Formula  System  Method  ΔQ in the one-dimensional configuration coordinate diagram (+1/0) [amu^½ Å]  ΔR_max between charge states +1 and 0 [Å]
monoclinic HfO₂  V_Hf-Hᵢ complex, net magnetization 0 μB (q = +1), 1 μB (q = 0), metastable geometry for q = 0  hybrid DFT (HSE06)  5.40  0.75